Calculated properties

[r2SCAN molecular dynamics] α-cristobalite SiO2(101) with 4.9 single silanols per nm², recoil ejection of O from the surface, kick along the outward normal to the O atom, which has 2 O-Si bonds to the surface and lies 1.50 Å below the highest atom, 1.63 nm² cell at 0 K, one trajectory after a recoil of 12.07 eV: kinetic energy of the O along the normal (at 4.57 fs) = 10.26 eV, kinetic energy of the O along the normal (at 9.87 fs) = 6.40 eV, kinetic energy of the O along the normal (at 15.67 fs) = 3.39 eV, kinetic energy of the O along the normal (at 26.07 fs) = 1.77 eV, kinetic energy of the O along the normal (at 38.07 fs) = 1.04 eV, kinetic energy of the O along the normal (at 53.07 fs) = 0.61 eV
[r²SCAN] molybdenum in place of an nickel atom in amorphous Ni50Ta50, averaged over sites (remark: a learned potential made the glass): Bader charge of Mo = -0.24 e, Bader volume of Mo = 16.3 Å³, magnetic moment of Mo = 0.0 μB, distance from Mo to its nearest atom = 2.44 Å
[r2SCAN+rVV10] unpassivated silicon (100) in the p(2×2) tilted-dimer structure, Si atom (bonded to 2 Cl, and to 2 Si of the surface) of intact adsorbed SiCl2, 0.85 nm⁻² coverage (remark: at best metastable, as a reacted form is lower): bond length Si-Cl = 2.05 Å, shortest bond length Si-Si (to the surface) = 2.31 Å, longest bond length Si-Si (to the surface) = 2.32 Å, height above the adsorbate-free surface's top heavy atom = 1.6 Å
[r²SCAN] H interstitial at the SiO2/Si0.5Ge0.5(001) interface (Si0.5Ge0.5 strained to Si), z = 5.6 Å into a-SiO2 (z = 0 at interface 1), nearest bonded atoms 1 O at q = +1 and 1 Si at q = -1 (remark: one site in one model; one charge is only metastable; the same calculation in HSE06 missed its lab check): transition level above valence band of Si0.5Ge0.5 (+1/0) = 0.72 eV
[HSE06] zinc-blende gallium arsenide (F-43m, No. 216), P atom occupying a Ga lattice site (P_Ga), net magnetization 0 μB (q = +2), 1 μB (q = +1) (remark: such energies were too low in their lab check): vertical emission energy if radiative (electron capture at charge +2) = 0.44 eV, vertical photoionization energy (electron release from charge +1) = 0.82 eV, vertical emission energy if radiative (hole capture at charge +1) = 0.53 eV, vertical photoionization energy (hole release from charge +2) = 0.91 eV
[r2SCAN+rVV10] isolated AlN(10-10) slab of 6 cation planes built from the P6_3mc wurtzite phase, 2 adsorbed HCl per face in a 2×1 cell (31 Å²) (remark: not checked against measurements; sensitive to the arrangement of H; the k-mesh can miss a band edge): ionisation energy (mean of both faces) = 7.03 eV, electron affinity (mean of both faces) = 3.28 eV, calculated band gap (counting any surface states) = 3.8 eV
[r2SCAN on HSE06 geometries] α-Al2O3 (R-3c), C on Al's site next to interstitial O, charge +2, spin 1/2, about C1 symmetry, nucleus: O with 1 O at 1.40 Å and 1 C at 1.41 Å, part of the defect, 2.08 Å from the atom with the most spin: net spin on the atom (in its Voronoi cell) = 0.102 electrons
[ωB97M-V//ωB97X-D3(BJ)] gaseous ZrF(NH2), name: amidofluorozirconium: Zr 5s share of the extra electron's orbital in the relaxed anion = 69 %, Zr 4d share of the extra electron's orbital in the relaxed anion = 18 %, share of the extra electron's orbital in the relaxed anion that lies outside the free atoms' occupied shells = 10 %, root-mean-square radius of the extra electron's orbital in the relaxed anion = 2.6 Å
[rev-vdW-DF2] H-transfer step from adsorbed CH2CH to the Mo(110) surface, CH2CH* → C2H2* + H* (remark: not checked against measurements): reaction energy (each species adsorbed separately) = -1.13 eV
[transition-state theory on optB88-vdW//r2SCAN+rVV10] clean tungsten (110) surface, reaction Hacac → acac* + H* (by O-H scission; Hacac = acetylacetone (enol)), 10 Pa gas pressure, 1.13 nm² cell (remark: r2SCAN+rVV10 missed its lab check on sticking probabilities; with estimated vibrations): log10 of the rate constant of the reaction from the adsorbed state in s⁻¹ (250 °C) = 6.5
[rev-vdW-DF2] the reaction Ti(CH3)Cl3* → TiCl3* + CH3* on Al-terminated γ-TiAl(110): Ti-C distance in the transition state (breaking bond) = 3.58 Å, magnitude of the transition state's imaginary frequency (rigid slab) = 47 cm-1, net Bader charge on the adsorbate in the transition state = -1.87 e, zero-point correction to the forward barrier = -0.05 eV
[HSE06] N_Se in free-standing monolayer Janus 2H-WSSe (remark: such sites, shapes and spins missed their lab check): net spin moment (charge -1) = 0.0 μB, distance from the N atom to its nearest neighbour, W (charge -1) = 2.01 Å, Bader charge of the N atom (charge -1) = -1.33 e
[PBEsol + dilute-defect thermodynamics] vanadium trialuminide (Al3V) (I4/mmm, No. 139), 0.2 at% Al above stoichiometry, D0_22 (tI8) polymorph (remark: the same calculation in r2SCAN missed its lab check on diffusion in compounds; a lower path may exist; uses lower magnetic states in which it wasn't relaxed): effective activation energy at 300 °C of diffusion by the divacancy, formation plus migration (in the basal plane) = 4.12 eV
[optB88-vdW//rev-vdW-DF2] the reaction Co(CH3CH(CH2)NC(CH3)NCH(CH3)CH3)(iPr-amd)* → Co(iPr-amd)* + CH3CH(CH2)NC(CH3)NCH(CH3)CH3* on Co(0001), iPr-amd: N,N'-diisopropylacetamidinate (remark: this method puts whole depositions too far uphill): reaction energy (each species adsorbed separately) = -0.05 eV
[HSE06] O vacancy with added F near the amorphous SiO2/amorphous InGaZnO4 interface, 6.4 Å into the a-InGaZnO4 from interface 1 (remark: one site in one model; a nearby site is lower; a lower state of another sort isn't counted; a lower structure may be missing; not checked against measurements): binding energy (positive if bound) relative to a free F atom (Fermi level at the VBM of amorphous InGaZnO4) = 2.81 eV, binding energy (positive if bound) relative to a free F atom (Fermi level at mid-gap of amorphous InGaZnO4) = 4.12 eV, binding energy (positive if bound) relative to a free F atom (Fermi level at the CBM of amorphous InGaZnO4) = 5.43 eV
[HSE06 ΔSCF on r2SCAN geometries] InGaZnO4 in the amorphous phase, In atom (neighbours O at 2.13, 2.19, 2.20, 2.20 and 2.27 Å; H at 1.94 Å; nearest metal Zn at 3.15 Å; 1.94 Å from the defect) at an O vacancy holding two H (charge +2; as one H on metal and a hydroxyl; the missing O was bonded to 3 In and 1 Ga; nearest metals In at 2.1 Å, In at 2.2 Å, Ga at 2.3 Å, In at 2.4 Å and Ga at 3.4 Å) (remark: not checked against measurements; a learned potential made the glass; without the cell's charged background, about 0.2 eV higher per unit of positive charge): core-level In 3d binding-energy shift (relative to its element's mean in the defect-free film) = 0.11 eV
[r2SCAN + Boltzmann transport with a constant mean free path] Li2PdH2 (I4/mmm), r2SCAN structure (remark: this method missed its lab check; so anisotropic that a polycrystal's value can lie far from the mean): apparent carrier density from the size of the mean Hall coefficient at 295 K = 1.02 ×10²² cm⁻³, Hall mobility at 295 K per nm of mean free path = 1.65 cm²/(V s)
[PBEsol ΔSCF on r2SCAN+rVV10 geometries] TiN(100) (clean surface), surface Ti atom (bonded to 5 N, and to Cl of the adsorbate; 0.1 Å below the adsorbate-free surface's top heavy atom; one of 3 alike) beside intact adsorbed AlCl3, 0.86 nm⁻² coverage (remark: its lab check passed, but had no case like this): core-level Ti 2p3/2 binding-energy shift (relative to the substrate's own line) = 0.04 eV
[scalar-relativistic r2SCAN] isolated O⁰–Ar⁰ atom pair, positive sign corresponds to δ+ on Ar, lowest electronic state obtained: dipole moment (1.4 Å apart) = 2.60 D, dipole moment (1.5 Å apart) = 2.84 D, dipole moment (1.6 Å apart) = 2.94 D, dipole moment (1.8 Å apart) = 2.87 D, dipole moment (2 Å apart) = 1.06 D, dipole moment (2.2 Å apart) = 0.76 D
[r2SCAN ΔSCF] amorphous In-Ga oxide (In:Ga = 1:1), O atom (neighbours Ga at 1.85 Å (which has 4 O), In at 2.04 Å (4 O), In at 2.14 Å (6 O); H at 2.26 Å; 2.26 Å from the defect) at interstitial H (charge -1; as H on metal; nearest metals Ga at 1.5 Å, In at 1.9 Å, In at 3.1 Å, Ga at 3.2 Å and Ga at 3.2 Å) (remark: not checked against measurements; a learned potential made the glass; usually not the lowest form at this charge; without the cell's charged background, about 0.2 eV higher per unit of positive charge): core-level O 1s binding-energy shift (relative to its element's mean in the defect-free film) = -0.29 eV
[PBEsol + non-self-consistent spin-orbit coupling on rescaled r2SCAN geometries] niobium (Nb) (Im-3m, No. 229), freestanding 0.7-nm-thick (110)-oriented thin film, conduction along [1-1-1] at 300 K, 3 atomic planes thick (remark: not checked against measurements): ballistic conductance per width = 13.5 G₀/nm, ballistic conductance per cross-sectional area = 1.51 ×10¹⁵ S/m², ratio to the bulk's ballistic conductance per area = 0.786, ratio to the bulk's conductivity (at the same constant relaxation time) = 0.726
[ωB97M-V//ωB97X-D3(BJ)] gas-phase dissociation CHF=CF⁺ → C2F2⁺ + H, parent molecule: 1,2-difluorovinyl radical (remark: not checked against measurements; a ground state's spin is unsure): dissociation energy at 0 K = 3.92 eV
[r2SCAN-D4//ωB97X-D3(BJ)] the gas-phase ion-pair formation e⁻ + RuF(CO)2 → Ru(CO)2⁺ + F⁻ + e⁻ (remark: not checked against measurements): thermochemical threshold energy at 0 K = 9.31 eV
[LDA on r2SCAN geometries] boron arsenide (BAs) (F-43m, No. 216), (111) intrinsic stacking fault: fault energy = 30.4 mJ/m²